First-principles data

compound & symmetry & system & theory & remark & result \\
\hline
polar orthorhombic (Pca21) Hf₀.₅Zr₀.₅O₂ with Ga on 18.8% of the cation sites and compensating vacancies on 4.69% of the O sites & - & stress-free, one quasi-random Hf13Zr13Ga6O61 cell, single domain, axis 1 the long one and 3 along the polarization as counted from fluorite & r²SCAN+rVV10 & not checked against measurements & elastic stiffness C11 291 GPa; elastic stiffness C22 341 GPa; elastic stiffness C33 328 GPa; elastic stiffness C23 115 GPa; elastic stiffness C13 89 GPa; elastic stiffness C12 123 GPa \\
4H-carborundum & - & C monovacancy adjacent to a Si-on-C antisite, 4H polytype, charge +2, C1 symmetry & HSE06 at r²SCAN's lattice & - & ⟨d(Si–Si)⟩ over 4 Si neighbors of the defect Si 2.178 Å \\
gallium monoarsenide & - & Mo on the Ga site, charge +1, 2 unpaired electrons & HSE & from a small supercell, whose images affect the defect strongly & Mo self-force constant (same in all directions) 14.4 eV/Å² \\
clean Mo(110) & - & reaction [C6H5N]H* + AlEt3 → [C6H5N]AlEt2* + C2H6 (AlEt3 = triethylaluminium) at a full inhibitor layer of aniline (bound by aniline → C6H6N* + ½ H2; 2.6 per nm²), 1.54 nm² cell, gas at 10 Pa & transition-state theory on rev-vdW-DF2//r²SCAN+rVV10 & not checked against measurements; with estimated vibrations & Arrhenius activation energy referenced to the adsorbed state at 250 °C 1.11 eV; log10 of the rate constant from the adsorbed state in s⁻¹ at 250 °C 2.4; decadic logarithm of the reverse reaction rate constant, k in s⁻¹, at 250 °C -1.6; Arrhenius activation energy of the gaseous product's desorption step, 250 °C 0.30 eV; log10 of the rate coefficient for desorption of the gaseous product in s⁻¹ at 250 °C 12.4; decadic logarithm of the reaction probability per incident molecule at 250 °C -8.2 \\
adsorbed CH₃C(CH₂)C(CH₃)CH₃ on Ru(10-11) & - & - & rev-vdW-DF2 & this method missed its lab check & ΔE_f [CH₄(g)/H₂(g) reference] 3.08 eV \\
a-InGaZnO₄ obtained at a quenching rate of 270 K ps⁻¹ & - & metal with a share of the trapped electrons at interstitial H (charge -1; with two electrons trapped on metals) & LAK ΔSCF on r²SCAN geometries & not checked against measurements; a learned potential made the glass; without the cell's charged background, about 0.2 eV higher per unit of positive charge; some sites include a lasting rearrangement of the glass; most sites are probably less stable than at charge +1 & average Ga 2p chemical shift at 8 gallium sites from the mean gallium binding energy in the defect-free film -0.35 eV; minimum Ga 2p core-level binding-energy shift over 8 Ga sites (relative to the Ga mean in the defect-free film) -0.83 eV; Ga 2p core-level shift (CLS) from the mean Ga 2p BE of the defect-free film, maximum across the 8 sites that are Ga 0.04 eV \\
tungsten monocarbide & No. 187 & freestanding 0.85-nm-diameter nanowire oriented along the [2-1-10] direction, 16 atoms per repeat, as W8C8, 300 K, current along the wire & PBEsol + non-self-consistent spin-orbit coupling on rescaled r²SCAN geometries & not checked against measurements; functionals differ widely on its moments; its moments gain little, and may vanish with more k-points; run without spin, though it may be magnetic & ballistic conductance G_b 5.84 G₀; Sharvin conductance per unit cross section G_Sh/A 0.797 ×10¹⁵ S/m²; area-normalized ballistic conductance relative to bulk 2.67; σ/σ_bulk (same constant τ) 2.47 \\
Al₇ScN₈ & No. 8 & C on the N site, an ordered alloy, on the 4b site with 3 Al + 1 Sc neighbours at a mean 1.91 Å & r²SCAN with HSE06 band edges & the host's gap may be too narrow; this method missed its lab check & (+/0) CTL above the VBM 0.94 eV; (+/0) CTL below the CBM 4.40 eV; (0/-) CTL above the VBM 2.60 eV; (0/-) CTL below the CBM 2.75 eV \\
gas-phase electron-impact dissociative ionization e + Si₂Cl₆ → SiCl₃⁺ + SiCl₃ + 2e & - & - & B2GP-PLYP-D3(BJ)//ωB97X-D3(BJ) & not checked against measurements & thermodynamic energy threshold E_thr at 0 K 11.14 eV \\
the reaction C2H4* → CH2CH* + H* on Al/Ni-terminated NiAl(110) & - & - & harmonic transition-state theory on r²SCAN+rVV10//rev-vdW-DF2 & the same calculation in rev-vdW-DF2 missed its lab check on barriers & log₁₀ of the forward rate constant k_f (s⁻¹) at 200 °C 5.4; log₁₀ of the forward rate constant k_f (s⁻¹) at 300 °C 6.6; log₁₀ of the forward rate constant k_f (s⁻¹) at 400 °C 7.5; log10 of the reverse reaction rate per site in s⁻¹ at unit coverages and 300 °C 6.5; log10 of the fraction of gas-phase collisions with the surface that lead to reaction at 300 °C -4.2 \\
am-SiO₂ with a surface concentration of 4.1 Si-CH₃ moieties per nm² & - & C atom (in C4H8O; bonded to H, O and C, and to C of the surface) of reacted butanal (turned into C5H11O (with CH3 from the slab, on Si)), coverage 0.69 per nm² & r²SCAN on r²SCAN+rVV10 geometries & one small patch, and a learned potential made the glass; other products may be lower & Bader charge on C in the ground state 0.48 e; Bader charge on C in the core-hole state, including the charge of the hole -0.56 e; adsorbate's uptake of Bader electrons in response to core ionisation (overstates the charge transfer) 0.63 \\
Si-Cl bond scission by HF in the halogen-etched Si model cluster Si(SiH₃)₃-Cl in water & - & 3 further explicit waters, etchant at 1 mol/L, associative path & PBE0-D3(BJ)/SMD//B3LYP-D4 & this method missed its lab check; no saddle was found, so a constrained structure stands in for it & G(TS2) − G(separated reactants) for the Si–Cl bond-breaking step at 25 °C 69.2 kJ/mol \\
gaseous Zr(MeCp)⁻ & - & triplet, anion of: (methylcyclopentadienyl)zirconium & ωB97M-V//ωB97X-D3(BJ) & the singlet is spin-contaminated, so the true gap is probably about twice this; spin-contaminated & E_el(S = 0) − E_el(S = 1) 0.29 eV \\
H2O2 adsorbed on hydroxylated monoclinic ZrO2(-111), with 4.5 bridging OH per nm² & - & coverage 0.75 per nm², intact & r²SCAN+rVV10 & at best metastable, as a reacted form is lower in r2SCAN+rVV10; a bond of the surface opens & closest bonding distance of adsorbate O to surface Zr 2.28 Å; shortest hydrogen-to-acceptor distance, O-H···O, with the H from the adsorbate 1.44 Å; largest change in O-H bond length on adsorption 0.089 Å; largest change in O-O bond length on adsorption 0.001 Å \\
F⁺ fragment ion production via e⁻ + HfF₂(OH)₂ → HfF(OH)₂ + F⁺ + 2e⁻ in the gas phase & - & - & ωB97M-V//ωB97X-D3(BJ) & not checked against measurements & thermodynamic energy threshold E_thr at 0 K 24.38 eV \\
the reactant complex of the gas-phase reaction HfCpCl3 + Si(NH2)4 → Hf(NH2)Cl3 + Si(NH2)3(cyclo[CHCHCHCHCH]) & - & singlet; second reactant: a molecular model of an amino group; surface modeled: silicon nitride & ωB97X-D3(BJ) & - & Hf-C internuclear distance for the bond broken in going from reactants to products 2.51 Å; Hf-C MBO (bond broken on reaction) 1.75; Si-N internuclear distance for the bond broken in going from reactants to products 1.77 Å; Si-N MBO (bond broken on reaction) 1.03; r_Hf–N (bond formed during the reaction) 2.40 Å; Hf-N MBO (bond formed on reaction) 0.48 \\
Cd dissolved interstitially in low-k organosilicate glass (SiCOH) with two CH3 groups for every three Si & - & charge +1, Fermi level at mid-gap, mean over cells' lowest sites & PBEsol on r²SCAN geometries & not checked against measurements; the glass is a bond-switching model & formation energy with μ_Cd = E(bulk Cd) 2.32 eV; solution energy referenced to the isolated Cd atom 1.12 eV \\
AlH2Cp adsorbed on Al-terminated Al3Ti(110) & - & - & RPBE//rev-vdW-DF2 & the same calculation in rev-vdW-DF2 missed its lab check on binding energies & harmonic free energy of adsorption at 10 Pa and 200 °C 0.06 eV; harmonic free energy of adsorption at 10 Pa and 300 °C 0.35 eV; harmonic free energy of adsorption at 10 Pa and 400 °C 0.63 eV \\
N vacancy near the interface of a SiO₂ layer on top of Si₃N₄ & - & 5.0 Å into the amorphous Si3N4 from interface 2, at a site bonded to 3 Si & HSE & one site in one model & net magnetic moment (spin only) in charge state 0 1 Bohr magnetons; shortest Si–Si internuclear distance across the vacancy with defect charge q = 0 2.45 Å; peak single-atom spin from Hirshfeld population analysis, on Si, in the 0 charge state 0.44 Bohr magnetons \\
monoclinic HfO2 & P21/c & Al on Hf's site next to interstitial H, net spin 1 μB at charge -1 and 0 μB at charge -2, in a metastable form at charge -2 & HSE & one charge is never the lowest (negative U); a lower electronic state was found; one charge would lose its carrier to a band; depends on the cell's size; such values missed their lab check & E_rel (q = -1, from the q = -2 geometry) 0.83 eV; Huang-Rhys parameter for charge state -1, from the relaxed geometry of charge state -2 25; effective phonon energy ħΩ in charge state -1, along the -1/-2 configuration coordinate 26 meV; E_rel (q = -2, from the q = -1 geometry) 0.56 eV; Huang-Rhys parameter for charge state -2, from the relaxed geometry of charge state -1 14; effective phonon energy ħΩ in charge state -2, along the -1/-2 configuration coordinate 25 meV \\
the reaction OH* → H* + O* on W(110) & - & - & optB88-vdW//rev-vdW-DF2 & the same calculation in rev-vdW-DF2 missed its lab check & E_a from the adsorbed reactant 0.59 eV \\
initially bare Cu(100), after adsorbing 11.8 Cl per nm² & - & removal of one surface atom as Cu(g), 1.01 nm² cell & rev-vdW-DF2//r²SCAN+rVV10 & not checked against measurements; a rebuilt layer, which a real surface needn't reach; an upper bound & lowest removal energy found among the sites, with any ligands supplied by the surface 4.40 eV \\
amorphous indium gallium zinc oxide with an atomic ratio of In:Ga:Zn = 2:1:1 & - & O atom (neighbours Zn at 1.90 Å (which has 4 O), Zn at 1.96 Å (4 O), Zn at 1.97 Å (3 O), In at 2.19 Å (6 O); H at 2.14 Å; 2.02 Å from the defect) at an O vacancy holding one H (charge -1; as H on metal; the missing O was bonded to 1 Ga and 2 Zn; nearest metals Zn at 1.6 Å, Ga at 1.6 Å, Zn at 2.2 Å, Zn at 2.6 Å and In at 3.3 Å) & r²SCAN ΔSCF & not checked against measurements; a learned potential made the glass; the structure isn't a minimum in HSE06; it may ionize in a larger cell; metals trap two of the electrons, and in HSE06 such forms are almost never as stable as charge +1; without the cell's charged background, about 0.2 eV higher per unit of positive charge & E_B(O 1s) − ⟨E_B(O 1s, defect-free film)⟩ -0.45 eV \\
a shorted capacitor of polar (Pca21) Hf0.5Zr0.5O2 (111) between Rh(111) electrodes & - & 8 cation planes thick, ordered alloy, fcc Rh strained to fit the film, abrupt single-domain model, polarization counted from cubic fluorite, at the interface that the polarization points toward & r²SCAN+rVV10 & not checked against measurements & vertical distance between the outermost film cations and the electrode's surface plane 2.74 Å; buckling of the first electrode layer 0.18 Å; total Bader charge in the interface-side half of the electrode slab -1.14 e/nm²; average net charge on the film's outermost oxygen atoms from Bader analysis -1.25 e; signed distance from the film's outermost cation plane to its outermost oxygen atom (outward positive) 0.78 Å \\
bare Si(100), with buckled dimers (p(2×2)) & - & surface Si atom (bonded to 3 Si, and to B of the adsorbate; 0.2 Å below the adsorbate-free surface's top heavy atom) beside reacted BMe3 (split into C2H6B (on Si) and CH3 (on Si)), coverage 0.85 per nm² & r²SCAN+rVV10 & other products may be lower & smallest bond length d(Si–Si) 2.36 Å; longest Si-Si bond distance 2.43 Å; substrate–adsorbate bond distance d(Si–B) 2.03 Å \\
gas-phase reaction Hf(CH3O)3Cp + B(OH)(OSiH3)2 → Hf(OB(OSiH3)2)(CH3O)2Cp + CH3OH & - & second reactant: a molecular model of boron's hydroxyl; surface modeled: silica & ωB97M-V//ωB97X-D3(BJ) & not checked against measurements & enthalpy of reaction at 298 K -15.7 kJ/mol; reaction Gibbs energy Δ_rG at 100 °C and 1 bar -2.6 kJ/mol; reaction Gibbs energy Δ_rG at 200 °C and 1 bar 1.0 kJ/mol; reaction Gibbs energy Δ_rG at 300 °C and 1 bar 4.5 kJ/mol; reaction Gibbs energy Δ_rG at 400 °C and 1 bar 8.0 kJ/mol \\
free-standing (-111) slab of monoclinic (P21/c) Hf₀.₅Zr₀.₅O₂ with 6 cation layers & - & Hf and Zr in alternate planes, 2×1 cell, bare & r²SCAN+rVV10 & the same calculation in HSE06 missed its lab check; the k-mesh can miss a band edge & IE from the bulk valence band edge (two-face mean) 7.21 eV \\
TiN(111) slab capped by a complete O plane in place of the next N plane, with one O–H bond per three capping O atoms & - & N atom (in C6H19N2Si, which has no bond to the surface; bonded to 2 C and Si) of reacted SiMe2(NMe2)2 (turned into C6H19N2Si (with H from the slab, with no bond to the surface)), coverage 1.08 per nm² & r²SCAN ΔSCF on r²SCAN+rVV10 geometries & not checked against measurements; an idealized termination; other products may be lower; the hole is probably overscreened in this small cell; a charge-transfer final state, so the main line may lie higher & N 1s core-level shift relative to N bonded to 2 C and Si in gas-phase SiMe2(NMe2)2 after adding the work function of the adsorbate-free surface 0.61 eV; final-state (screening) part of the N 1s shift (relative to N bonded to 2 C and Si in gaseous SiMe2(NMe2)2, after adding the adsorbate-free surface's work function) -1.17 eV \\
gas-phase dissociative ionization e⁻ + InMe2(CH2tBu) → InMe2 + CH2tBu⁺ (rearranged) + 2 e⁻ & - & - & B2GP-PLYP-D3(BJ)//ωB97X-D3(BJ) & not checked against measurements & thermodynamic energy threshold E_thr at 0 K 9.04 eV \\
gas-phase dissociative electron attachment e⁻ + InMeEt → InMe⁻ + C2H5 & - & - & PBE0-D3(BJ)//ωB97X-D3(BJ) & not checked against measurements & thermodynamic energy threshold E_thr at 0 K 0.66 eV \\
perovskite SrTiO₃ with 1 Sr replaced by La and 1 O by N in a supercell of 4 formula units & - & lowest arrangement found, stress-free, space group P1, pseudocubic axes a ≤ b ≤ c & r²SCAN+rVV10 & not checked against measurements; the cell is polar, so this may be a frozen ferroelectric's response; omits the quantum motion that keeps real SrTiO3 non-polar; includes local shifts around the defects & polarization P from ionic displacements and formal charges 8.3 μC/cm² \\
amorphous indium gallium zinc oxide with an atomic ratio of In:Ga:Zn = 1:3:2 & - & O atom (bonded to 1 In, 1 Ga and 2 Zn; 3.34 Å from the defect) at an O vacancy (charge 0; the missing O was bonded to 1 In, 1 Ga and 1 Zn; nearest metals Ga at 1.4 Å, Zn at 1.6 Å, In at 2.4 Å, Ga at 3.1 Å and In at 3.4 Å) & LAK on r²SCAN geometries & such values missed their lab check; a learned potential made the glass & C_Q(¹⁷O) -2.31 MHz \\